Simulation summary

Q: What does HSE06 give for oxygen vacancy (V_O) in low-density amorphous InGaZnO4 (ρ = 5.53 g/cm³) (averaged across samples) (remark: a learned potential made the glass; not checked against measurements; the RPA puts such levels lower in energy)?
A: The E_c − E(+2/0), lowest-energy site for each charge state is 0.02 eV.